Computed values

Calculations on SrCuAs (10-10) covered by InGaSb2 (100) [zincblende (110)] with r²SCAN+rVV10 with HSE06 band edges yield a valence offset (film less substrate) of -0.03 eV and a conduction offset (film less substrate) of -0.44 eV. With r²SCAN with HSE06 band edges, we obtain for the Ti2AlC–BAs (110) interface (remark: this method failed a lab check: a barrier's change between two contacts on one III–V crystal; this method failed a lab check: a barrier's change between two nitrides or other such compounds on Si or Ge) an electron barrier of 1.26 eV and a hole barrier of 0.50 eV. Calculations on the Ga0.375In0.625Sb/InSb heterojunction, pseudomorphic on InAs0.1875Sb0.8125(001) with HSE06+SOC (remark: a layer has next to no gap) yield an electron barrier from the first layer into the second of 0.098 eV, a hole barrier from the first layer into the second of -0.007 eV, a computed first layer's gap of 0.011 eV and a computed second layer's gap of 0.102 eV. Calculations on P63/m Si3N4(0001) on Fm-3m CaF2(111) with r²SCAN+rVV10 with HSE06 band edges yield a valence offset (film less substrate) of 4.98 eV and a conduction offset (film less substrate) of 1.28 eV. Calculations on the Nb2C (01−12)/Cu (001) interface with r²SCAN+rVV10 yield a work of separation of 3.29 J/m², a work of adhesion (at most twice the metal's surface energy) of 3.29 J/m², a contact angle of 51 degrees and a spacing of 1.74 Å. With HSE, we obtain for P-4m2 Ga2AsP(100) [zincblende (110)] on F-43m ZnS(110) (remark: not checked against measurements) a valence offset (film less substrate) of 1.44 eV and a conduction offset (film less substrate) of -0.20 eV. With r²SCAN with hybrid band edges, we obtain for amorphous Sc0.6Mg0.4O1.3 on 4H-SiC (remark: a learned potential made the glass) a hole barrier of 2.221 eV. Calculations on the YTaO4 (010)/Sn (100) interface with r²SCAN+rVV10 with HSE06 band edges yield an electron barrier of 1.20 eV.